First-principles data

| formula | space group | case | functional | result |
|---|---|---|---|---|
| AlSb | F-43m | recoiling Al atom, bonded to 4 Sb, 144-atom cell at 0 K, kicked about 3° off [-1-1-1], 68° from pointing at a bonded neighbour, on a line that passes 2.3 Å from the Sb atom 4.6 Å ahead, one trajectory after a recoil of 24.8 eV | r²SCAN molecular dynamics | distance of the struck atom from its site (at 35.62 fs) 4.38 Å; distance of the struck atom from its site (at 54.31 fs) 6.37 Å; distance of the struck atom from its site (at 80.8 fs) 5.10 Å; distance of the struck atom from its site (at 120.89 fs) 2.17 Å; distance of the struck atom from its site (at 179.8 fs) 0.36 Å; distance of the struck atom from its site (at 271 fs) 3.59 Å |
| AlAs | F-43m | recoiling Al atom, bonded to 4 As, 144-atom cell at 0 K, kicked about 3° off [110], 38° from pointing at a bonded neighbour, on a line that passes 0.2 Å from the Al atom 4.0 Å ahead, one trajectory after a recoil of 11.9 eV | r²SCAN molecular dynamics | distance of the struck atom from its site (at 37.33 fs) 2.46 Å; distance of the struck atom from its site (at 53.33 fs) 3.15 Å; distance of the struck atom from its site (at 82.07 fs) 3.77 Å; distance of the struck atom from its site (at 120.8 fs) 4.34 Å; distance of the struck atom from its site (at 183.79 fs) 4.96 Å; distance of the struck atom from its site (at 271.44 fs) 5.09 Å |
| hexagonal silicon carbide (SiC) | P6_3mc, no. 186 | C primary knock-on atom (PKA), polytype 4H, site: one of the inequivalent positions, coordination: 4 Si, cell: 192 atoms at 0 K, recoil direction: [-1 0.52 0.48 0.73], angle to bonded-neighbor direction: 45°, impact parameter: 0.9 Å to Si lying 4.3 Å ahead, recoil energy: 27.1 eV, one run | r²SCAN molecular dynamics | distance of the struck atom from its site (at 269.86 fs) 3.92 Å; distance of the struck atom from its site (at 407.57 fs) 4.22 Å |